| crystal | symmetry | system | theory | average volume per atom [Å3/atom] |
|---|---|---|---|---|
| MgCd2Hg2Te5 | R3m | -1% biaxial strain in the (0001) plane | r2SCAN | 35 |